HSE06@PBE gives zinc silicon nitride(11-20) [R3m] (film 7.6 angstroms in thickness) a computed band gap of 2.49 eV.
GGA-PBE gives Sn2Si3Ge5 [Cm] a volume of 24.8 Å³ per atom.
GGA-PBEsol gives GaAl2AsSb2(11-20) [P3m1] (film 8.6 angstroms in thickness) an ionization energy of 4.79 eV.
GGA-PBE gives L10 iron palladium(110) [P4/mmm] (film 15.3 angstroms in thickness) a mean distance to the nearest neighbour of 2.638 Å, a distance between the film's outermost nuclei of 13.45 Å and a shortest distance between two atoms of 2.565 Å.
AM05 gives the Mn_Al defect in CsCl-type AlRh (1 out of 16) a density of states within about 0.4 eV of the Fermi level of 0.274 states/eV per atom, a spin polarisation near the Fermi level of 4.63 %, a net spin moment of the cell of 4.562 μB and a largest spin moment on one atom of 3.656 μB.
PBE+D3(BJ) gives a 2D slab of MgSn3O4 [Cm] (1L) (remark: doubtful) an ionization energy of 3.37 eV.
MACE-MPA-0 (machine-learned potential) gives LuYNi2In(010) [Amm2] (film 5.7 angstroms in thickness) a surface energy of 1.19 J/m².
r²SCAN predicts that FePtNi2(110) [Pmmm] (film 8.5 angstroms in thickness) has a density of states within about 0.2 eV of the Fermi level of 0.885 states/eV per atom, a spin polarisation near the Fermi level of -60.95 % and a largest spin moment on one atom of 3.297 μB.
SCAN gives a 2D slab of CdTeMoO6 [P-421m] (2L) an ionization energy of 8.32 eV.
LDA predicts that the (100) surface of monoclinic GaAlO3 [C2/m] (5.8 Å film) has a mean distance to the nearest neighbour of 1.825 Å, a distance between the film's outermost nuclei of 3.989 Å and a shortest distance between two atoms of 1.809 Å.
SevenNet-l3i5 (machine-learned potential) gives Ga5AlP3N3 [Cm] a volume of 15.5 Å³ per atom.
optB88-vdW predicts that a (010) film of NiCu5 (about 11 Å thick, with Fe for the outermost Cu) has a density of states within about 0.2 eV of the Fermi level of 0.817 states/eV per atom, a spin polarisation near the Fermi level of -58.78 % and a largest spin moment on one atom of 2.856 μB.
mBJ predicts that a neutral Sc-on-Sb antisite in half-Heusler ScPtSb [F-43m] (24-atom cell) has a computed widest gap near the Fermi level of 0.653 eV and a computed gap between filled and empty levels of 0.000 eV.
r²SCAN gives Zr4Nb2CN5 [P3m1] (distant dopant pair) a density of states within about 0.4 eV of the Fermi level of 0.304 states/eV per atom.
r²SCAN gives HfSi4C5(100) [I-4] (film 14.1 angstroms in thickness) an electron affinity of 5.07 eV.
PBE+D3 gives dilithium oxide(111) [Fm-3m] (film 21.4 angstroms in thickness) an electron affinity of 0.78 eV.